Computed values

compound  space group  case  functional  remark  energy relative to the R3m structure [meV/atom]
6H-SiC  P63mc  started as P63mc (form 2)  SevenNet-l3i5 (machine-learned potential)  -  -0.15
orthorhombic CaInI<sub>3</sub>  Cmcm, No. 63  -  SevenNet-l3i5 (machine-learned potential)  doubtful: it includes the strain energy of another functional's geometry  -36.47